DFT results

When the reaction O-H* + MoCp2H2 → O-MoH(C5H5)2* + H2 (MoCp2H2 = bis(cyclopentadienyl)dihydridomolybdenum) on SiOCH, modeled as methylated amorphous SiO2 with 2.8 Si-CH3 and 1.4 OH per nm² (lateral cell area 1.45 nm², under 10 Pa of gas) is calculated with transition-state theory on r2SCAN+rVV10 (remark: this method missed its lab check on sticking probabilities; one patch of a glass that a learned potential made; the slab may have a lower form; with estimated vibrations), the lg(r_net / s⁻¹) per site, competing pathways excluded, T = 150 °C is -13.9, the lg(r_net / s⁻¹) per site, competing pathways excluded, T = 250 °C is -11.4, the lg(r_net / s⁻¹) per site, competing pathways excluded, T = 350 °C is -9.7 and the lg(r_net / s⁻¹) per site, competing pathways excluded, T = 450 °C is -8.4.
When the reaction Ru(C6H6)(chd) → Ru(C6H6)* + chd (Ru(C6H6)(chd) = (benzene)(1,3-cyclohexadiene)ruthenium) at a full inhibitor layer of acetic acid (bound by AcOH + NH2* → C2H3O2* + NH3; 4.3 per nm²), less one molecule per cell, on amorphous Si3N4 with 4.3 NH2 and 4.3 NH per nm² (1.16 nm² cell, gas at 10 Pa) is calculated with transition-state theory on optB88-vdW//r2SCAN+rVV10 (remark: not checked against measurements; from a constrained structure, not a true saddle; its edge-sharing tetrahedra may be unusually reactive; one patch of a glass that a learned potential made; the constraint may raise the top; the slab has a lower form; with estimated vibrations), the lg(r_net / s⁻¹) per site, competing pathways excluded, T = 150 °C is -28.6, the lg(r_net / s⁻¹) per site, competing pathways excluded, T = 250 °C is -23.3 and the lg(r_net / s⁻¹) per site, competing pathways excluded, T = 350 °C is -19.7.